DFT results

DD-PBE0 on HSE06 geometries run on monoclinic ZrO2 (space group P21/c, #14), Ge–Ge complex (Ge_Zr–Ge_Zr), charge +1, spin 1/2, about Ci symmetry, nucleus: Zr with 7 O at 2.05 to 2.30 Å, 4.52 Å from the atom with the most spin, mean of 2 alike finished: ⁹¹Zr quadrupole coupling constant C_Q = -26.8 MHz, site spin magnetisation (Voronoi-cell integration) = 0.000 electrons